{"formula": "ordered KNaSe1.5S1.5", "sg": "P1", "xc": "an optimally tuned hybrid with spin-orbit coupling", "computed band gap E_g [eV]": 2.57}
{"formula": "LiBr2", "sg": "I4/mmm", "xc": "DD-r²SCANH with spin-orbit coupling", "computed band gap E_g [eV]": 3.88}
{"formula": "Sr3BiBr3", "sg": "Pm-3m", "xc": "r²SCAN+rVV10, averaged at 300 K", "average effective mass of holes [m_e]": 0.45}
{"formula": "Ag2ThF6", "sg": "P-62m", "xc": "DFT-r2SCAN", "net magnetization [μB per atom]": 0.00}
{"formula": "P2TeO7", "sg": "P-1", "xc": "rev-vdW-DF2", "net magnetization [μB per atom]": 0.00}
{"formula": "Cr2Ti2CN3", "sg": "Imm2", "xc": "DFT-r2SCAN", "maximum magnetic moment on an individual atom [μ_B]": 2.24, "volume magnetization μ_0M [T]": 0.79, "spin polarization ratio at the Fermi energy (absolute value) [%]": 71, "E(lowest non-FM order) − E(FM) [meV per magnetic atom]": 5}
{"formula": "Ca2CdBr6", "sg": "P-31m", "case": "temperature: 300", "xc": "Boltzmann equation in PET-MAD, on a structure that the potential relaxed and DFT didn't", "off-diagonal fraction κ_OD/κ_L at 300 K (phonon Boltzmann transport, MLFF) [%]": 18, "4-phonon scattering normalised by total scattering for heat-transporting modes at 300 K (phonon Boltzmann equation, MLFF) [%]": 13, "MFP below which phonons contribute 50% of κ_lat at 300 K (ML potential, BTE) [nm]": 9.0}
{"formula": "defect chalcopyrite HgGa2S4", "sg": "I-4", "xc": "r²SCAN+rVV10, averaged at 300 K", "average effective mass of holes [m_e]": 1.09}